PBEsol run on CaAl2ZrO6 (R32) (remark: doubtful) finished: electron band mass = 1.58 m0
PBE run on rhombohedral Tl6TeO6 (R-3, No. 148), +2.25% uniaxial strain along [1-100], other dimensions held (remark: doubtful) finished: electron band mass = 0.46 m0
GFN1-xTB (tight binding) run on ZrPtS2Se2, sheet, +4.5% uniaxial strain along a shortest lattice vector (remark: doubtful) finished: electron band mass = 0.65 m0
vdW-DF-cx run on tetragonal MgSn5O6 (P4mm, No. 99), -0.75% biaxial strain in the (001) plane finished: electron band mass = 0.37 m0
PW91 run on trigonal K2Sn2PSb (P3m1, No. 156) (remark: doubtful: the gap is so narrow that the bands may be inverted) finished: electron band mass = 0.47 m0
r2SCAN+rVV10 run on trigonal WMoSe2Te2 (P3m1, No. 156), -1.5% biaxial strain in the (0001) plane, other dimensions held (remark: doubtful: the k-points may have missed a band edge, or a crossing of bands) finished: electron band mass = 0.43 m0
mBJ run on rhombohedral Zn7S4Se3 (R3m, No. 160) finished: electron band mass = 0.24 m0
r²SCAN run on InAl3N4 (P3m1) finished: electron band mass = 0.28 m0
r²SCAN run on tetragonal Y3Si6N11 (P4bm, No. 100) (remark: doubtful) finished: electron band mass = 2.12 m0
PBEsol run on orthorhombic Ti2N2O (Cmc21, No. 36) finished: electron band mass = 0.91 m0
rev-vdW-DF2 run on trigonal HfSiC2 (P3m1, No. 156) finished: electron band mass = 0.77 m0
GLLB-SC run on tetragonal HfSiO4 (P-421m, No. 113), at 2.5 GPa finished: electron band mass = 2.36 m0
r²SCAN run on cubic KSrHfBiO6 (F-43m, No. 216), +0.75% biaxial strain in the (001) plane (remark: doubtful) finished: electron band mass = 0.36 m0
PBEsol+D3(BJ) run on Se3Cl2 (P21/c), -2.4% uniaxial strain along [100] finished: electron band mass = 0.72 m0
PBE run on InHF2 (P4/mmm) finished: electron band mass = 0.29 m0
PBEsol run on monoclinic ordered Hf0.5Ti0.5O2 (C2/m, No. 12), +1.6% biaxial strain in the (001) plane, other dimensions held finished: electron band mass = 0.85 m0